We ran PBEsol on ZnCs3Cl5 (I4/mcm) (remark: doubtful) and found that its directional harmonic mean hole mass ⟨1/m_h*⟩⁻¹ is 2.132 mₑ.
When GaScMgO4 (R3m) (uniaxially strained by +4.5% along [0001]) is calculated with LDA (remark: doubtful), the directional harmonic mean hole mass ⟨1/m_h*⟩⁻¹ is 3.489 mₑ.
We ran PBE+D3(BJ) on H2CdGeO4 (Pm) and found that its directional harmonic mean hole mass ⟨1/m_h*⟩⁻¹ is 1.498 mₑ.
When MgPbSeTe (R3m) is calculated with PBEsol, the directional harmonic mean hole mass ⟨1/m_h*⟩⁻¹ is 0.274 mₑ.
We ran PBEsol on Cd3MgS4 (R3m) (+2.4% axial strain along [0001] at fixed cross-section) and found that its directional harmonic mean hole mass ⟨1/m_h*⟩⁻¹ is 0.380 mₑ, its total energy per atom referenced to zero strain is 3.633 meV atom⁻¹ and its uniaxial stress (tension positive) is 2.245 GPa.
We ran r2SCAN on Ti2HfBaO7 (Imma) (under an applied pressure of 12 GPa) and found that its directional harmonic mean hole mass ⟨1/m_h*⟩⁻¹ is 0.780 mₑ.
We ran PBE on SnTiCaSrO6 (Pmmm) (under an applied pressure of 2.5 GPa) and found that its directional harmonic mean hole mass ⟨1/m_h*⟩⁻¹ is 1.143 mₑ.
When gamma-copper(I) bromide is calculated with LDA, the directional harmonic mean hole mass ⟨1/m_h*⟩⁻¹ is 0.315 mₑ. Experiment gives it a hole mass of 1.4 m_e.